Simulation summary

We ran RPBE on N diffusion along the coincidence-site-lattice interface between Rh(111) and Al-terminated α-Al2O3(0001) (3:1 lattice match, 30° rotation, strains of -2.2% and -2.2% in Al2O3) (remark: the same calculation in r2SCAN missed its lab check; an idealized interface; some host atoms leave their sites in the lowest form; the cell's two interfaces act on each other across the thin layer) and found that its interstitial nitrogen energy relative to the most stable nitrogen state there is 0.00 eV.